Simulation summary

Cu2SiSeTe2 (1 1 0) (Cmc2_1), 12.1 Å thick film; WC; calculated band gap 0.29 eV
Al4Ga2AsP5 (P1); HSE; calculated band gap 2.41 eV